Computed values

crystal	system	functional	remark	segregation energy ΔE_seg from a bulk Mo substitutional site (negative if bound) [eV]
Sn at the Σ13 (431)[-111] symmetric tilt grain boundary in bcc Mo	X_Mo substitutional at the GB, distance to GB plane 2.3 Å, one X atom per 1.01 nm²	DFT-r2SCAN	this method missed its lab check	-0.22